With r2SCAN with HSE06's edges, we obtain for ZnBeNi2 [P4/mmm] (partner: GaN(10-10), face: (1 0 0)) a Schottky barrier for electrons against GaN(10−10) by r2SCAN with HSE06's edges of 1.48 eV and a Schottky barrier for holes against GaN(10−10) by r2SCAN with HSE06's edges of 1.72 eV.